[DFT (PBEsol)] GaAl4As3Sb2 (R3m): elastic constant C44 = 29.35 GPa
[MACE-MPA-0 (machine-learned potential)] trigonal Al2InP2As (P3m1, #156): elastic constant C44 = 26.32 GPa
[PET-OMAD-S (machine-learned potential)] rhombohedral GaIn4As4Sb (R3m, #160): elastic constant C44 = 22.48 GPa, Poisson's ratio (Hill average) = 0.287, Vickers hardness (empirical estimate) = 3.936 GPa, longitudinal speed of sound in a polycrystal = 3.958 km/s, transverse speed of sound in a polycrystal = 2.162 km/s, elastic Debye temperature = 235.6 K
[DFT (PBE)] trigonal Al2GaAsSb2 (P3m1, #156): elastic constant C44 = 28.09 GPa, Poisson's ratio (Hill average) = 0.249, Vickers hardness (empirical estimate) = 4.737 GPa, longitudinal speed of sound in a polycrystal = 4.620 km/s, transverse speed of sound in a polycrystal = 2.672 km/s, elastic Debye temperature = 291.3 K
[PET-MAD-S 1.6 (machine-learned potential)] tetragonal Al3Ga2PAs4 (I-4m2, #119): elastic constant C44 = 53.52 GPa
[EAM (force field)] tetragonal Cu3Pt2Co3 (P-4m2, #115): elastic constant C44 = 85.57 GPa, Poisson's ratio (Hill average) = 0.365
[SevenNet-l3i5 (machine-learned potential)] rhombohedral Ga2CO (R3m, #160): elastic constant C44 = 53.00 GPa
[MACE-MPA-0 (machine-learned potential)] Ga3PAsSb (P3m1): elastic constant C44 = 27.96 GPa
[SevenNet-l3i5 (machine-learned potential)] tetragonal Cu3Fe (P4/mmm, #123): elastic constant C44 = 72.03 GPa, Poisson's ratio (Hill average) = 0.384, longitudinal speed of sound in a polycrystal = 5.385 km/s, transverse speed of sound in a polycrystal = 2.340 km/s, elastic Debye temperature = 344.1 K
[MACE-MPA-0 (machine-learned potential)] rhombohedral Cu3Co2 (R-3m, #166): elastic constant C44 = 57.18 GPa, Poisson's ratio (Hill average) = 0.306
[SevenNet-l3i5 (machine-learned potential)] tetragonal LaGeSi (I-4m2, #119): elastic constant C44 = 15.26 GPa
[SevenNet-l3i5 (machine-learned potential)] zircon-type YAsO4: elastic constant C44 = 56.17 GPa, Poisson's ratio (Hill average) = 0.315, longitudinal speed of sound in a polycrystal = 6.469 km/s, transverse speed of sound in a polycrystal = 3.362 km/s, elastic Debye temperature = 468.8 K
[MACE-MPA-0 (machine-learned potential)] tetragonal Al2NiNb (I-4m2, #119): elastic constant C44 = 48.21 GPa, Poisson's ratio (Hill average) = 0.391
[PET-OMat-S (machine-learned potential)] tetragonal PtCo4Fe5 (P4/mmm, #123): elastic constant C44 = 112.9 GPa, Poisson's ratio (Hill average) = 0.321
[MEAM (force field)] rhombohedral NiFe5 (R-3m, #166): elastic constant C44 = 23.05 GPa
[MACE-MPA-0 (machine-learned potential)] BaNi2Bi2O8 (R-3) (remark: doubtful: it relaxed to a cell whose proportions differ from the given one's by over 8%): elastic constant C44 = 26.95 GPa, Poisson's ratio (Hill average) = 0.290, longitudinal speed of sound in a polycrystal = 3.730 km/s, transverse speed of sound in a polycrystal = 2.028 km/s, elastic Debye temperature = 267.1 K
[PET-OMAD-S (machine-learned potential)] rhombohedral ordered Cd0.8Zn0.2Te (R3m, #160): elastic constant C44 = 13.29 GPa, Poisson's ratio (Hill average) = 0.335, longitudinal speed of sound in a polycrystal = 3.249 km/s, transverse speed of sound in a polycrystal = 1.618 km/s, elastic Debye temperature = 168.5 K
[PET-OMat-S (machine-learned potential)] Sn2GeSi (R3m): elastic constant C44 = 23.73 GPa, Poisson's ratio (Hill average) = 0.274, Vickers hardness (empirical estimate) = 3.503 GPa, longitudinal speed of sound in a polycrystal = 3.923 km/s, transverse speed of sound in a polycrystal = 2.189 km/s, elastic Debye temperature = 236.2 K
[MACE-MPA-0 (machine-learned potential)] hexagonal NbBaO3 (P6_3/mmc, #194): elastic constant C44 = 56.13 GPa, Poisson's ratio (Hill average) = 0.314
[PET-MAD-S 1.6 (machine-learned potential)] tetragonal AlRu2Nb (P4/mmm, #123): elastic constant C44 = 90.32 GPa
[PET-MAD-S 1.6 (machine-learned potential)] trigonal W2Si3C5 (P3m1, #156): elastic constant C44 = 85.95 GPa
[rigid-ion Morse (force field)] rhombohedral AlScO3 (R3c, #161): elastic constant C44 = 95.59 GPa, Poisson's ratio (Hill average) = 0.285, longitudinal speed of sound in a polycrystal = 9.433 km/s, transverse speed of sound in a polycrystal = 5.173 km/s, elastic Debye temperature = 795.9 K [experiment: AlScO3 (Pnma): longitudinal speed of sound 9.25 km/s (polycrystal, bulk density 4.15 g/cm3), transverse speed of sound 4.86 km/s (polycrystal, bulk density 4.15 g/cm3)]
[PET-OMat-S (machine-learned potential)] trigonal VNbN2 (P3m1, #156): elastic constant C44 = 29.46 GPa
[DFT (PBEsol)] YLuAl2O6 (R3): elastic constant C44 = 79.73 GPa, highest zone-centre vibration of the computed cell = 698.4 cm⁻¹, Poisson's ratio (Hill average) = 0.305, longitudinal speed of sound in a polycrystal = 6.925 km/s, transverse speed of sound in a polycrystal = 3.667 km/s, elastic Debye temperature = 546.7 K